{"compound": "Al-site Zn near the a-Al2O3/a-In3GaZn2O8 interface", "system": "within a-Al2O3, 1.2 Å beyond interface 2, first shell of 4 O", "method": "HISS", "remark": "one site in one model; shallow levels aren't counted", "equilibrium trap charge state with EF at Ev of a-In3GaZn2O8 [e]": 1, "thermodynamically stable charge state for EF at the a-In3GaZn2O8 CBM [e]": -1}